DFT results

AM05 gives LuCuO₂ (R3̄m) a conduction-band effective mass of 0.60 m0.

HSE06 hybrid DFT gives silver orthovanadate (I4̄2m) a calculated VBM–CBM gap of 2.09 eV.

MEAM (force field) gives Mn3Fe2Ni2 (Imm2) (remark: without LO-TO splitting) a maximum zone-center phonon frequency (no LO-TO splitting) of 248 cm^-1.

PET-MAD-S 1.6 (machine-learned potential) predicts that SrLuF₅ (C2/c) has an E_f of -4.38 eV atom⁻¹.

HSE06 hybrid DFT predicts that Li₈SnGeO₈ (Amm2) (applied [010]–[001] shear of +4.5%) has an absorption edge at α = 10 μm⁻¹ of 5.508 eV, a spectral reflectance at 589 nm of 6.646 %, a n(589 nm) of 1.695, a k (589 nm) of 0.000, a n(193 nm) of 1.917 and a k (193 nm) of 0.381.

HSE06 hybrid DFT predicts that ordered Si₀.₅Ge₀.₅C (P3m1) has a volume of 11.0 Å3/atom.

LDA+SOC gives CoCuBi (F4̄3m) a calculated VBM–CBM gap of 0.00 eV.

r2SCAN meta-GGA gives NiAs-type platinum monobismuthide a D_calc of 14.57 g cm⁻³, a mean nearest-neighbour (NN) spacing of 2.826 Å, an a of 4.383 Å, a lattice parameter c of 5.536 Å and a Bi-site bond length averaged over the 6 nearest neighbours of 2.884 Å. In experiments on it, a = 4.315, c = 5.49 Å (NiAs type, powder, 298 K, X-ray diffraction).

r²SCAN-L gives Ti₄NbMo₃Fe₄ (P2/m) a N(E) within ~0.4 eV of EF of 1.064 states/eV per atom.

PET-OMat-S (machine-learned potential) gives TiIn₃C₃ (P6₃/mmc) an E_f of 0.75 eV atom⁻¹.

GLLB-SC predicts that ZnSnAsP (I2₁2₁2₁) (uniaxial strain ∥ [100]: +1.2%) has a conduction-band effective mass of 0.05 m0.

LC-ωPBE predicts that Cd₄OS₃ (Pmn2₁) (+3% strain along [100], no Poisson relaxation) has a calculated VBM–CBM gap of 6.69 eV.